DFT results

| Crystal | Symmetry | System | Functional | Remark | Result | expt. |
|---|---|---|---|---|---|---|
| SiGeO4 | C2221 | - | r²SCAN | - | calculated VBM–CBM gap 5.20 eV | - |
| Ge7C | P-43m | neutral C self-interstitial (C_i), 32-atom cell, C-rich | PBE+D3(BJ) | doubtful: it includes the strain energy of another functional's geometry | defect formation energy 2.13 eV | - |
| NbMoS4 | P-6m2 | Cl atom occupying a S lattice site (Cl_S) (next to 3 Nb), 1 in 16 | PBE+D3(BJ) | - | lattice parameter a 3.221 Å; cell parameter along the c axis 12.04 Å; average of the 3 shortest interatomic distances from the doping site 2.532 Å; change in average atomic volume 0.447 % | - |
| InGaO3 | R-3 | Sn atom occupying a Ga lattice site (Sn_Ga), 1 in 8 | r²SCAN | - | calculated largest gap near EF 1.774 eV; calculated HOMO-LUMO gap 0.000 eV | undoped InGaO3 (β-Ga2O3 type, C2/m): band gap 3.3 eV (approximate) |
| GePbCSn | R3m | (11-20) slab, 4.1 Å film | PBE+D3(BJ) | - | EA 4.11 eV | - |
| Sc2InAl2N5 | R3m | Zn atom occupying an Al lattice site (Zn_Al) (site 2 of 2), 1 in 8 | PBE | doubtful: it includes the strain energy of another functional's geometry | ΔE_sub 3.74 eV | - |
| tetragonal germanium oxide | - | (101) slab, 4.8 Å film | PBEsol | - | E_surf 1.03 J/m^2 | - |
| rutile vanadium(IV) oxide | P42/mnm | (100) slab, 9.2 Å film | PBE | - | E_surf 0.46 J/m^2 | - |